1. Cu8Ti15WO40 (P1, #1): r²SCAN K_0 161 GPa
2. CrI2Cl (C2/m, #12): r2SCAN+rVV10 K_0 17 GPa
3. Hf5MoN6 (C2/m, #12): GGA-PBEsol K_0 292 GPa
4. Hf3BN2 (Immm, #71): LDA K_0 258 GPa
5. Y2Ge2O7 (P21/m, #11): r²SCAN K_0 102 GPa
6. Ag2AuBr6 (P-1, #2): r2SCAN+rVV10 K_0 13 GPa
7. PrPa2O6 (Immm, #71): r²SCAN K_0 200 GPa
8. CaScTi(PO4)3 (R3c): r2SCAN+U K_0 126 GPa
9. SnTaNbO6 (Cc): r²SCAN K_0 114 GPa
10. MoZn3 (I4/mmm, #139): r²SCAN K_0 140 GPa
11. ordered SrTe0.5S0.5 (R-3m, #166): r2SCAN+rVV10 K_0 44 GPa
12. Ag2CuSnS4 (I-42m, #121): r2SCAN+rVV10 K_0 69 GPa
13. Al7BN8 (Cm, #8): r2SCAN+rVV10 K_0 223 GPa
14. Ba3SrNb2O9 (P-3m1): r²SCAN K_0 97 GPa
15. Cr7ReN16 (P-6m2, #187): r²SCAN K_0 300 GPa
16. Fe7Co4Ga (Cmmm, #65): r²SCAN K_0 192 GPa
17. Gd2TeO6 (P212121, #19): r²SCAN K_0 137 GPa
18. CoZnSb2 (P-3m1): r²SCAN K_0 93 GPa
19. GaAlN2 (P3m1): r²SCAN K_0 204 GPa
20. TiNb3Al2C2 (P3m1, #156): r²SCAN K_0 176 GPa
21. Pr9In3N2 (P-3m1, #164): r²SCAN K_0 58 GPa
22. SmRhH3 (Cmcm, #63): r²SCAN K_0 108 GPa
23. Mn2VGa (Fm-3m, #225): r²SCAN K_0 103 GPa
24. K4(CO3)2·3H2O (C2/c, #15): r²SCAN K_0 34 GPa
25. SrGaP (Pnma, #62): r²SCAN K_0 51 GPa
26. GaZr6N4 (Cmcm, #63): GGA-PBEsol K_0 199 GPa
27. ZnIn2GeN4 (I-42m, #121): r2SCAN+rVV10 K_0 162 GPa
28. Li3Nd2(BO3)3 (P21/c, #14): r²SCAN K_0 111 GPa
29. Zr54Os17 (Immm, #71): r²SCAN K_0 135 GPa
30. Mn2ScO5 (Cmcm): r²SCAN K_0 164 GPa
31. Co2Ni3 (I4/mmm, #139): r²SCAN K_0 223 GPa
32. GeMo4S8 (F-43m, #216): r2SCAN+rVV10 K_0 100 GPa